Simulation summary

At the r2SCAN+rVV10 level, a free-standing (001) film of 8 cation layers cut from tetragonal (P42/nmc) ZrO2 (indexed on a 3.6 × 3.6 × 5.2 Å cell, with 2 H2O taken up on each face per 26 Å² cell) (remark: this method missed its lab check; it may have no barrier to the lower form; only metastable) shows a surface energy (mean of both faces, relative to the crystal and free H2O at 0 K) of 0.20 J/m² and an energy change from the bare film (per H2O taken up, negative if favorable) of -1.171 eV.
At the one-shot HSE06 on r2SCAN+rVV10 orbitals and geometries level, a free-standing (100) slab of tetragonal (P42/nmc) HfO2 with 8 cation layers (NH3 adsorbed on both surfaces at 1 per 37 Å² each, indexed to lattice parameters 3.6, 3.6 and 5.2 Å) (remark: not checked against measurements; it may have no barrier to the lower form; only metastable) shows a surface energy (mean of both faces, relative to the crystal and free NH3 at 0 K) of 0.93 J/m² and an energy relative to the bulk monoclinic (P21/c) phase and free NH3 at 0 K of 421.9 meV per cation.
According to LDA on r2SCAN+rVV10 geometries, a free-standing (001) slab of tetragonal (P42/nmc) Hf0.5Zr0.5O2 with 6 cation layers (indices based on a 3.6 × 3.6 × 5.2 Å unit cell, alternating Hf/Zr layers, 2 NH substituted for O per 26 Å² on each side) (remark: not checked against measurements; it may have no barrier to the lower form; only metastable) has a surface energy (mean of both faces, relative to the crystal and free NH3 and H2O at 0 K) of 3.01 J/m², an energy relative to the bulk monoclinic (P21/c) phase and free NH3 and H2O at 0 K of 887.3 meV per cation and an energy change from the bare film (per O replaced by NH, taking up NH3 and giving off H2O, negative if favorable) of 1.045 eV.